DFT results

Task: estimate the PBEsol result for orthorhombic AlSbO4 (Cmmm).
Answer: E_form -2.22 eV/atom

Q: What does HSE06 give for monoclinic BiYO4 (C2/c)?
A: The E_form is -2.02 eV/atom.

Task: estimate the PET-MAD-S 1.6+D3(BJ) (machine-learned potential) result for monoclinic NaClF2 (C2/m).
Answer: E_form -1.78 eV/atom

Q: What does HSE06 give for hexagonal CuLaAs (P-6m2) (remark: doubtful: it includes the strain energy of another functional's geometry)?
A: The E_form is -1.08 eV/atom.

Task: estimate the HSE06+D3(BJ) result for rhombohedral HgSrAsI (R-3m).
Answer: E_form -1.16 eV/atom

Q: What does r²SCAN give for hexagonal CuPdTa (P-6m2)?
A: The E_form is -0.15 eV/atom.

Task: estimate the HSE06 result for NaAgPtCl6 (P312).
Answer: E_form -0.88 eV/atom

Task: estimate the r2SCAN+SOC result for orthorhombic ZnCdS2 (Pmn21).
Answer: E_form -0.90 eV/atom